DFT results

According to MACE-MPA-0 (machine-learned potential), Cu2InGaO4 (space group P-3m1, #164) ([0001] axis strained uniaxially by -1%) has an E_strain of 1.120 meV atom⁻¹ and a uniaxial stress (+ tensile, − compressive) of -2.796 GPa.

At the PBE level, PbB2GeO6 (space group R-3, #148) (-0.5% biaxial strain parallel to (0001)) shows an E_strain of 0.524 meV atom⁻¹ and an avg. in-plane stress (+ = tension) of -1.298 GPa.

According to PBEsol, In3GaN4 (space group P3m1) (-1% biaxial strain in the (0001) plane) has an E_strain of 2.598 meV atom⁻¹ and an avg. in-plane stress (+ = tension) of -2.745 GPa.

According to PBE, Hg2ZnTe3 (space group C2, #5) (under biaxial strain of +2% in the (001) plane, other dimensions fixed) has an E_strain of 3.067 meV atom⁻¹ and an avg. in-plane stress (+ = tension) of 0.766 GPa.

At the PBE level, ScGaO3 (space group Cm, #8) (-0.8% biaxial strain parallel to (010)) shows an E_strain of 1.453 meV atom⁻¹ and an avg. in-plane stress (+ = tension) of -2.524 GPa.

According to PBE, NaCl-type tin antimonide ([111] axis strained uniaxially by +1%) has an E_strain of 0.243 meV atom⁻¹.

According to PBEsol, ordered NiGe0.5Si0.5 (space group Pmn21, #31) (under biaxial strain of +3% in the (001) plane, other dimensions fixed) (remark: doubtful) has an E_strain of 25.74 meV atom⁻¹.

At the MACE-MPA-0 (machine-learned potential) level, ferrous aluminate spinel ([110] axis strained uniaxially by +1%) shows an E_strain of 0.590 meV atom⁻¹ and a uniaxial stress (+ tensile, − compressive) of 1.901 GPa.

At the PET-OMat-S (machine-learned potential) level, FeCoO2 (space group P4/mmm, #123) (-0.75% biaxial strain parallel to (001)) (remark: not the ground state) shows an E_strain of 0.535 meV atom⁻¹ and an avg. in-plane stress (+ = tension) of -1.141 GPa.

According to PET-OMAD-S (machine-learned potential), α-moly disilicide (space group I4/mmm, #139) ([110] axis strained uniaxially by +1.6%) has an E_strain of 3.937 meV atom⁻¹ and a uniaxial stress (+ tensile, − compressive) of 5.891 GPa.

According to PBE, ordered Al0.5Ga0.5As (space group P-4m2, #115) (-1.6% biaxial strain parallel to (001)) has an E_strain of 4.233 meV atom⁻¹ and an avg. in-plane stress (+ = tension) of -1.815 GPa.

At the MACE-MPA-0 (machine-learned potential) level, TaZrSi2 (space group R-3m, #166) (under biaxial strain of +2% in the (0001) plane, other dimensions fixed) shows an E_strain of 11.57 meV atom⁻¹ and an avg. in-plane stress (+ = tension) of 5.030 GPa.

According to PET-OMat-S (machine-learned potential), Sr3CdFe2O6 (space group C2/m, #12) (+0.8% biaxial strain parallel to (100)) has an E_strain of 1.093 meV atom⁻¹ and an avg. in-plane stress (+ = tension) of 1.456 GPa.

According to PET-OMat-S (machine-learned potential), YScIn2N4 (space group Fmmm, #69) ([010] axis strained uniaxially by +1.5%) has an E_strain of 1.615 meV atom⁻¹ and a uniaxial stress (+ tensile, − compressive) of 2.599 GPa.

According to EAM (force field), Fe3CoPdNi (space group Amm2) (+0.75% uniaxial strain along [001]) has an E_strain of 0.101 meV atom⁻¹ and a uniaxial stress (+ tensile, − compressive) of 0.365 GPa.

According to PBEsol, alpha-quartz-type boron orthophosphate (+2% biaxial strain parallel to (0001)) has an E_strain of 3.319 meV atom⁻¹ and an avg. in-plane stress (+ = tension) of 3.202 GPa.